First-principles data

SiO2 on (001) silicon under 1.5% in-plane biaxial compression, O atom (bonded to 2 Si at 1.62 Å with an angle of 158°; 5.6 Å into the amorphous SiO2 from the interface) in a stack
functional: PBEsol ΔSCF on HSE06 geometries
remark: atoms' shifts narrowly missed their lab check; one small model of the interface
O 1s core-level shift with respect to the mean binding energy in the a-SiO2 interior: 0.00 eV
initial-state ΔBE(O 1s) vs. mean line in the a-SiO2 interior: 0.10 eV
O 1s final-state shift vs. the mean BE inside the a-SiO2 layer: -0.10 eV

amorphous Ga-Zn oxide (Ga:Zn = 2:1), O atom (neighbours Ga at 1.81 Å (which has 4 O), Ga at 1.85 Å (4 O), Zn at 1.93 Å (4 O)), defect-free, quenched sample 1
functional: HSE06 ΔSCF on r2SCAN geometries
remark: not checked against measurements; a learned potential made the glass
O 1s core-level binding energy shift relative to the O average in the defect-free film: 0.25 eV

amorphous SiO2 on rutile SnO2(101), O atom (bonded to 2 Si at 1.59 to 1.60 Å with an angle of 142°; 5.5 Å into the amorphous SiO2 from the interface) in a stack
functional: PBEsol ΔSCF on HSE06 geometries
remark: atoms' shifts narrowly missed their lab check; one small model of the interface; includes this model's interface dipole
core-level O 1s binding-energy shift (relative to the mean line inside the rutile SnO2): 1.00 eV
initial-state part of the O 1s shift (relative to the mean line inside the rutile SnO2): -0.88 eV
final-state (screening) part of the O 1s shift (relative to the mean line inside the rutile SnO2): 1.88 eV

InGaZnO4 quenched into the amorphous state at 3 K ps⁻¹, O atom (neighbours Zn at 1.95 Å (which has 4 O), Ga at 1.97 Å (4 O), Zn at 2.02 Å (4 O), Zn at 2.18 Å (5 O)), pristine, quenched model 2
functional: LAK ΔSCF on r2SCAN geometries
remark: not checked against measurements; a learned potential made the glass
O 1s core-level binding energy shift relative to the O average in the defect-free film: 0.31 eV

TiN(111) covered by 2/3 ML O + 1/3 ML OH, both on the N sites that continue the bulk lattice, O atom (bonded to 3 Ti of the surface) of reacted O3 (split into O (on Ti) and O2 (on Ti)), adsorption density 1.08 nm⁻²
functional: r2SCAN ΔSCF on r2SCAN+rVV10 geometries
remark: not checked against measurements; an idealized termination; other products may be lower
O 1s core-level shift vs. O-bonded O in gaseous O3 (adsorbate-free surface work function added to the binding energy): -7.61 eV
O 1s core-level shift in the initial-state approximation (referenced to O bonded to O in gas-phase O3, with the pre-adsorption work function added): -3.55 eV
core-hole screening component of the O 1s XPS shift relative to O-bonded O in gaseous O3 after adding the work function of the surface without the adsorbate: -4.06 eV

amorphous Ga2O3, O atom (neighbours Ga at 1.87 Å (which has 4 O), Ga at 1.89 Å (4 O), Ga at 1.90 Å (5 O); 2.65 Å from the defect) at an O vacancy (charge 0; the missing O was bonded to 3 Ga; nearest metals Ga at 1.5 Å, Ga at 1.6 Å, Ga at 2.5 Å, Ga at 3.3 Å and Ga at 3.3 Å)
functional: LAK ΔSCF on r2SCAN geometries
remark: not checked against measurements; a learned potential made the glass
O 1s core-level binding energy shift relative to the O average in the defect-free film: 0.55 eV

a-In–Ga–Zn–O with cation ratio In:Ga:Zn = 1:3:2, O atom (neighbours Ga at 1.92 Å (which has 4 O), Ga at 1.93 Å (4 O), In at 2.14 Å (5 O); 2.51 Å from the defect) at an O vacancy (charge +2; the missing O was bonded to 1 In and 3 Ga; nearest metals Ga at 2.2 Å, In at 2.3 Å, Ga at 2.5 Å, Ga at 2.6 Å and Ga at 3.0 Å)
functional: HSE06 ΔSCF on r2SCAN geometries
remark: not checked against measurements; a learned potential made the glass; without the cell's charged background, about 0.2 eV higher per unit of positive charge
O 1s core-level binding energy shift relative to the O average in the defect-free film: 0.71 eV

monoclinic hafnium dioxide [P21/c], (Si_Hf + H_i) complex, charge -1, atom: O with 3 Hf at 2.06 to 2.11 Å, 2.0 Å from the defect
functional: HSE06 ΔSCF on r2SCAN geometries
remark: such values missed their lab check
O 1s BE shift referenced to the same crystallographic site in the pristine host: -1.00 eV
O 1s XPS chemical shift vs. the mean of all oxygen sites in the defect-free crystal: -0.74 eV

Ir(111)-(2×2)-O (θ = 1/4, fcc sites), O atom (in O2; bonded to O, and to 2 Ir of the surface) of reacted O3 (split into O2 (on Ir) and O (on Ir)), adsorption density 0.98 nm⁻²
functional: PBEsol ΔSCF on r2SCAN+rVV10 geometries
remark: not checked against measurements; other products may be lower
O 1s core-level shift vs. O-bonded O in gaseous O3 (adsorbate-free surface work function added to the binding energy): -4.49 eV

Si(100)(2×1) with 0.5 ML OH and 0.5 ML H paired on each dimer, with OH confined to one side of the row, O atom (in CO; bonded to C) of reacted CO (inserted into a surface Si-Si bond), adsorption density 0.85 nm⁻²
functional: r2SCAN ΔSCF on r2SCAN+rVV10 geometries
remark: not checked against measurements; other products may be lower; less sure, as electrons probably drifted into a level that the hole pulls down
O 1s CLS vs. C-bonded O in gas-phase CO: -7.31 eV
final-state contribution to the O 1s core-level shift relative to O bonded to C in gas-phase CO: -4.85 eV

SiO2 film on (11-20)-oriented 4H-SiC, O atom (bonded to 3 Si at 1.81 to 1.85 Å; 4.5 Å from the defect's centre; 0.5 Å into the amorphous SiO2 from the interface) at an O vacancy (charge +1; spin moment 1 μB; 0.6 Å into the amorphous SiO2 from the interface) in a stack
functional: HSE06 ΔSCF
remark: atoms' shifts narrowly missed their lab check; one small model of the interface; the mean of any spin-split line
O 1s binding energy shift with respect to the same atom without the defect: 2.20 eV

pristine Rh(111), O atom (bonded to C; O-C 1.14 Å; one of 2 alike) of intact adsorbed dicobalt hexacarbonyl tert-butylacetylene, adsorption density 1.01 nm⁻²
functional: PBEsol ΔSCF on r2SCAN+rVV10 geometries
remark: not checked against measurements; at best metastable, as a reacted form is lower
core-level O 1s binding-energy shift (relative to O bonded to C in gaseous CCTBA, after adding the adsorbate-free surface's work function): -1.63 eV

a-In–Ga–Zn–O with cation ratio In:Ga:Zn = 2:2:1, O atom (of a hydroxyl; neighbours In at 2.22 Å (which has 5 O), In at 2.28 Å (6 O), In at 2.42 Å (5 O); H at 0.973 Å; 0.97 Å from the defect) at interstitial H (charge +1; as a hydroxyl; nearest metals In at 2.6 Å, In at 2.8 Å, In at 2.9 Å, In at 3.0 Å and Ga at 3.1 Å)
functional: LAK ΔSCF on r2SCAN geometries
remark: a learned potential made the glass; without the cell's charged background, about 0.2 eV higher per unit of positive charge
O 1s core-level binding energy shift relative to the O average in the defect-free film: 1.66 eV

Al2O3 on As-terminated GaAs(001), O atom (bonded to 3 Al at 1.75 to 1.89 Å; 6.0 Å into the amorphous Al2O3 from the interface) in a stack
functional: r2SCAN ΔSCF on HSE06 geometries
remark: atoms' shifts narrowly missed their lab check; one small model of the interface
O 1s core-level shift with respect to the mean binding energy in the a-Al2O3 interior: 0.59 eV

amorphous Al2O3 on an amorphous In3GaZn2O8 substrate, O atom (bonded to 1 Zn at 1.95 Å and 2 In at 2.02 to 2.08 Å; 1.0 Å into the amorphous In3GaZn2O8 from the interface) in a stack
functional: r2SCAN ΔSCF on HSE06 geometries
remark: atoms' shifts narrowly missed their lab check; one small model of the interface
O 1s core-level shift with respect to the mean binding energy in the a-In3GaZn2O8 interior: -0.35 eV

MgO [Fm-3m], N on O's site next to interstitial H, charge 0, atom: O with 6 Mg at 2.02 to 2.12 Å, 3.7 Å from the defect
functional: PBEsol ΔSCF on r2SCAN geometries
remark: such values missed their lab check
O 1s binding energy shift with respect to the pristine bulk: 0.10 eV

amorphous InGaO_x (In/Ga = 1/5), O atom (of a hydroxyl; neighbours Ga at 1.96 Å (which has 5 O), In at 2.15 Å (6 O); H at 0.995 Å; 1.0 Å from the defect) at interstitial H (charge +1; as a hydroxyl; nearest metals Ga at 2.4 Å, Ga at 2.5 Å, In at 2.5 Å, Ga at 2.8 Å and Ga at 2.9 Å)
functional: HSE06 ΔSCF on r2SCAN geometries
remark: a learned potential made the glass; without the cell's charged background, about 0.2 eV higher per unit of positive charge
O 1s core-level binding energy shift relative to the O average in the defect-free film: 1.40 eV

amorphous HfO2 on an amorphous In2O3 substrate, O atom (bonded to 4 Hf at 2.13 to 2.28 Å; 4.8 Å into the amorphous HfO2 from the interface) in a stack
functional: r2SCAN ΔSCF on HSE06 geometries
remark: atoms' shifts narrowly missed their lab check; one small model of the interface; includes this model's interface dipole
O 1s core-level shift with respect to the mean binding energy in the a-In2O3 interior: -0.05 eV

amorphous InGaO_x (In/Ga = 1/2), O atom (neighbours Ga at 1.82 Å (which has 4 O), Ga at 1.87 Å (5 O), Ga at 2.10 Å (5 O); 2.42 Å from the defect) at an O vacancy holding one H (charge -1; as H on metal; the missing O was bonded to 4 Ga; nearest metals Ga at 1.7 Å, Ga at 2.0 Å, Ga at 2.2 Å, Ga at 2.2 Å and Ga at 3.3 Å)
functional: LAK ΔSCF on r2SCAN geometries
remark: not checked against measurements; a learned potential made the glass; it may ionize in a larger cell; metals trap two of the electrons, and in HSE06 such forms are almost never as stable as charge +1; without the cell's charged background, about 0.2 eV higher per unit of positive charge
O 1s core-level binding energy shift relative to the O average in the defect-free film: 0.06 eV

Si4O5N2 on Si(001), O atom (bonded to 2 Si at 1.59 to 1.76 Å with an angle of 162°; 2.2 Å from the defect's centre; 2.5 Å into the amorphous Si4O5N2 from the interface) at interstitial H (charge -1; 4.2 Å into the amorphous Si4O5N2 from the interface) in a stack
functional: HSE06 ΔSCF
remark: atoms' shifts narrowly missed their lab check; one small model of the interface
O 1s binding energy shift with respect to the same atom without the defect: -1.97 eV

alpha-quartz silicon dioxide, (H_i + H_i) complex, charge 0, atom: O with 2 Si at 1.60 to 1.62 Å, 2.2 Å from the defect
functional: r2SCAN ΔSCF
remark: such values missed their lab check
O 1s binding energy shift with respect to the pristine bulk: -0.10 eV
initial-state contribution to the O 1s core-level shift relative to the perfect crystal: -0.08 eV
ΔEB(O 1s) due to final-state effects (vs. the pristine host): -0.02 eV

a-In–Ga–Zn–O with cation ratio In:Ga:Zn = 1:3:6, O atom (neighbours Zn at 1.86 Å (which has 3 O), Ga at 1.89 Å (4 O), Zn at 1.95 Å (3 O), Zn at 2.17 Å (3 O); 2.7 Å from the defect) at an O vacancy (charge 0; the missing O was bonded to 1 Ga and 2 Zn; nearest metals Zn at 1.6 Å, Ga at 1.6 Å, Zn at 2.2 Å, Zn at 2.6 Å and Ga at 3.3 Å)
functional: r2SCAN ΔSCF
remark: not checked against measurements; a learned potential made the glass
O 1s core-level binding energy shift relative to the O average in the defect-free film: 0.55 eV

α-Al2O3 [R-3c], Bi on Al's site, charge +2, atom: O with 3 Al at 1.87 to 2.05 Å and 1 Bi at 2.01 Å, 2.0 Å from the defect
functional: HSE06 ΔSCF on r2SCAN geometries
remark: such values missed their lab check
O 1s binding energy shift with respect to the pristine bulk: 1.57 eV

amorphous HfO2 on an amorphous InGa3Zn2O8 substrate, O atom (bonded to 1 Ga at 1.90 Å and 2 Hf at 2.01 to 2.05 Å; 0.7 Å into the amorphous HfO2 from the interface) in a stack
functional: r2SCAN ΔSCF on HSE06 geometries
remark: atoms' shifts narrowly missed their lab check; one small model of the interface; includes this model's interface dipole
O 1s core-level shift with respect to the mean binding energy in the a-InGa3Zn2O8 interior: 0.10 eV